First-principles data

zincblende gallium phosphide, O–vacancy complex (O(P)–v(Ga)), charge 0, C3v symmetry, atom: the defect's O, with 3 Ga as neighbours by r²SCAN → on-site force constant (stiffest axis, with all other atoms held) 10.6 eV/Å², on-site force constant (middle axis, with all other atoms held) 10.6 eV/Å², on-site force constant (softest axis, with all other atoms held) 4.26 eV/Å²